compound & symmetry & case & functional & remark & result \\
\hline
Si0.5Ge0.5(100) 2×1 with a single F bonded to each dimer atom & - & etch step (*Ge)2(*SiF)GeF + F(g) → (*Ge)2GeF2 + *SiF• (F• breaking the Ge-Si dimer bond, from the Ge side), cell area 1.22 nm² & r²SCAN+rVV10 & not checked against measurements; one random arrangement of the alloy & reaction energy (from the separated reactants to the product) -3.27 eV \\
NiCl2 bulk phase & R-3m & etch reaction NiCl2(s) + CNCH3(g) → NiCl2(CNCH3)(g) & r²SCAN+rVV10 & another spin state is close in energy & overall reaction energy per atom removed 1.21 eV \\
ZrB2 & #191 & AlB2 structure, sheared on the (10-11) plane in the [-12-10] direction, all other stresses zero & PBEsol & - & true shear stress (at 31.5% shear strain) 7.68 GPa \\
dissociation of adsorbed CH3OH into adsorbed CH2OH and H on Ru(0001) with 1.3 preadsorbed ethylbenzene molecules per nm² & - & 1.59 nm² cell, PhEt: ethylbenzene & harmonic transition-state theory on r²SCAN+rVV10//rev-vdW-DF2 & the same calculation in rev-vdW-DF2 missed its lab check on clean surfaces' barriers & log10 of the forward rate constant in s⁻¹ (200 °C) 5.6; log10 of the forward rate constant in s⁻¹ (300 °C) 6.7; log10 of the forward rate constant in s⁻¹ (400 °C) 7.5; log10 of the backward rate constant in s⁻¹ (300 °C, per site at unit coverages) 3.3 \\
an O vacancy near the interface of amorphous SiO2 on amorphous InGaZnO4 & - & 0.8 Å into the amorphous InGaZnO4 from interface 1, total charge +2, reaction: among the atoms of H in the O vacancy + H on a nearby anion, a step that breaks In-O, Zn-O, Zn-O, O-H and Si-H and forms Ga-O, In-O, Zn-O, O-H and Si-H & r²SCAN + transition-state theory with a kT/h prefactor & one path at one site in one model; a more direct path may be much lower; more than one step, with one saddle converged; the reactants have a lower arrangement; not checked against measurements & log10 of the zero-point-corrected forward rate per second (at 125 °C) 10.0; log10 of the zero-point-corrected forward rate per second (at 400 °C) 11.4 \\
dimerized Si(100) slab (2×1 reconstruction, one terminal H per dimer atom) & - & band of the symmetric C-H stretch of CH2 bonded to two C (mixed with the symmetric C-H stretch of CH2 bonded to C and Si; one mode per cell) at the reacting site after the step Si-H* + Si(nPr)Cl3 → Si-Si(nPr)Cl2* + HCl, simulation cell of 1.2 nm² & r²SCAN+rVV10 & the product may have lower forms & mean length of the stretching bonds 1.098 Å; Cartesian force constant between the bond's two atoms (along the bond) 28.3 eV/Å²; share of the named motion in the band 53 % \\
α-cristobalite SiO2(101) surface with 4.9 single silanol groups per nm² & - & O atom (in C9H24HfN3O3; bonded to H and O) of the adsorbed product of the step O-Hf(NEtMe)3* + O3 → O-Hf(NEtMe)2(NMeCHMe-OOOH)* (earlier: Hf(NEtMe)4 binds at O-H and loses NEtMe as HNEtMe), adsorbed at a surface density of 0.61 × 10¹⁴ per cm² & PBEsol ΔSCF on r²SCAN+rVV10 geometries & not checked against measurements; the product may have lower forms; less sure, as electrons probably drifted into a level that the hole pulls down & core-level O 1s binding-energy shift (relative to O bonded to O in gaseous O3) -2.18 eV \\
Ge–Si bond oxidation in Ge(OH)2F-SiH3 (SiGe model cluster) by aqueous HO2⁻ & - & stepwise oxidative pathway, 1 M etchant, 3 added explicit waters & r²SCAN-D4/SMD//B3LYP-D4 & this method missed its lab check; no saddle was found, so a constrained structure stands in for it & Gibbs energy of the first transition state relative to the separated reactants (Ge-O forms, 25 °C) 12.9 kJ/mol \\
amorphous In2O3 & - & O atom (bonded to 4 In; 3.98 Å from the defect) at an O vacancy (charge +2; the missing O was bonded to 3 In; nearest metals In at 2.5 Å, In at 2.7 Å, In at 2.8 Å, In at 2.9 Å and In at 3.6 Å) & LAK on r²SCAN geometries & such values missed their lab check; a learned potential made the glass & quadrupole coupling C_Q of ¹⁷O 1.56 MHz \\
gaseous SBr2⁻ & - & doublet, anion of: sulfur dibromide & ωB97X-D3(BJ) & - & shortest S-Br distance (center to ligand) 2.397 Å; longest S-Br distance (center to ligand) 2.409 Å; Br-S-Br angle 145 degrees \\
noncentrosymmetric orthorhombic Pca2₁ polymorph of ZrO2 & - & (101) layer strained biaxially by -1%, no domain walls, long axis as 1 and polarization direction as 3, fluorite taken as the nonpolar reference & LDA & not checked against measurements & piezoelectric constant d33,f of a clamped film (along its normal) -4.27 pm/V \\
reaction HCOOH* → CHOH* + O* on Rh(211) precovered with 1.7 hfac per nm² & - & 1.78 nm² cell, hfac: hexafluoroacetylacetonate & r²SCAN+rVV10//rev-vdW-DF2 & the same calculation in rev-vdW-DF2 missed its lab check on clean surfaces' barriers; the search may have missed a lower arrangement of the layer; the slab's lower magnetic state isn't used; the clean surface's cell may differ in width & energy of the transition state less that on the clean surface, both relative to the gas 0.09 eV \\
a 2-atom Ag cluster on θ-TaN(0001), with a full layer of NH in the places of the next N & - & unreacted with the surface & RPBE & the same calculation in r2SCAN+rVV10 missed its lab check; an idealized termination & energy of the heaped or upright form less the flat-lying form -0.03 eV \\
(-111)-oriented monoclinic HfO2 after surface hydroxylation (2.3 × 10¹⁴ terminal and 2.3 × 10¹⁴ bridging OH groups/cm²) & - & surface Hf atom (bonded to 6 O, and to O of the adsorbate; 1.8 Å below the adsorbate-free surface's top heavy atom) beside intact adsorbed H2O2, adsorbed at a surface density of 0.76 × 10¹⁴ per cm² & r²SCAN+rVV10 & - & shortest bond length Hf-O 2.05 Å; longest bond length Hf-O 2.24 Å; bond length Hf-O (to the adsorbate) 2.30 Å \\
C dangling bond backed by three Si near the nitrided SiO2/4H-SiC interface on the polar faces & - & 1.0 Å into the 4H-SiC from interface 2, the C face, (000-1), of 4H-SiC against nitrided SiO2 & HSE06 & one site in one model; one charge is only metastable; this method failed its lab check & transition level above valence band of 4H-SiC (+1/0) -0.21 eV; transition level below conduction band of 4H-SiC (+1/0) 3.34 eV; transition level above valence band of amorphous SiO2 (+1/0) 2.07 eV; transition level below conduction band of amorphous SiO2 (+1/0) 5.40 eV \\
the gas-phase dissociation AlH2(NH2)⁻ → AlH2 + NH2⁻ & - & - & ωB97M-V//ωB97X-D3(BJ) & not checked against measurements; the ion is at best metastable & dissociation energy at 0 K 3.78 eV \\
gaseous Al(C5Me5)Me & - & name: methyl(pentamethylcyclopentadienyl)aluminium & ωB97X-D3(BJ) & - & Hirshfeld charge on the Al atom 0.25 e; Hirshfeld charge on the pentamethylcyclopentadienyl ligand -0.04 e; Hirshfeld charge on the methyl ligand -0.21 e; Hirshfeld spin population on the Al atom 0.66; Hirshfeld spin population on the pentamethylcyclopentadienyl ligand 0.17; Hirshfeld spin population on the methyl ligand 0.17 \\
COOH adspecies on the Al termination of Al3Ta(110) & - & - & optB88-vdW//rev-vdW-DF2 & the same calculation in rev-vdW-DF2 missed its lab check & formation energy (against H2O(g), CH4(g) and H2(g)) 1.04 eV \\
AlSb & - & interstitial nickel (Ni_i), electrically neutral, 1x10^20 defects/cc & r²SCAN + T-matrix and Boltzmann transport & this method missed its lab check & mean phonon-defect scattering rate from the force-constant change alone (0.5 THz) 0.016 ns⁻¹; mean phonon-defect scattering rate from the force-constant change alone (1 THz) 0.42 ns⁻¹; mean phonon-defect scattering rate from the force-constant change alone (1.5 THz) 12 ns⁻¹; mean phonon-defect scattering rate from the force-constant change alone (2 THz) 44 ns⁻¹; mean phonon-defect scattering rate from the force-constant change alone (3 THz) 31 ns⁻¹ \\
amorphous-phase InGaZnO4 & - & O atom (bonded to 2 Ga and 1 Zn; 3.04 Å from the defect) at interstitial H (charge -1; as H on metal; nearest metals Zn at 1.7 Å, Zn at 1.7 Å, In at 2.6 Å, Ga at 3.3 Å and Zn at 3.3 Å) & HSE06 on r²SCAN geometries & such values missed their lab check; a learned potential made the glass; usually not the lowest form at this charge & quadrupole coupling C_Q of ¹⁷O 5.62 MHz \\
amorphous oxide with a metal composition of In:Ga:Zn = 2:2:1 & - & O atom (bonded to 1 In, 1 Ga and 2 Zn; 3.45 Å from the defect) at interstitial H (charge -1; as a hydroxyl; nearest metals Zn at 2.3 Å, Ga at 2.4 Å, Ga at 2.4 Å, In at 2.8 Å and In at 2.9 Å) & LAK on r²SCAN geometries & such values missed their lab check; a learned potential made the glass; it may ionize in a larger cell; metals trap two of the electrons, and in HSE06 such forms are almost never as stable as charge +1 & quadrupole coupling C_Q of ¹⁷O 1.53 MHz \\
gaseous AlH(NEt2)⁺ & - & singlet, cation of: (diethylamido)hydridoaluminium & ωB97X-D3(BJ) & - & Al-H distance (center to ligand) 1.546 Å; Al-N distance 1.723 Å; H-Al-N angle 170 degrees \\
Zr-doped t-HfO2 (P42/nmc) at 25% of cation sites, with dopants filling successive neighbouring cation planes perpendicular to the polar-phase b axis & - & Hf24Zr8O64 cell at its equilibrium lattice parameters & r²SCAN+rVV10 & - & mean Born effective charge of Zr 5.36 e; mean Born effective charge of Hf 5.30 e; mean Born effective charge of O -2.66 e \\
GaN & #186 & IDB*-type inversion domain boundary on the (10-10) plane, ε∥ = −2% (biaxial, in-plane, tension positive) & r2SCAN & - & expansion normal to the fault 0.055 Å \\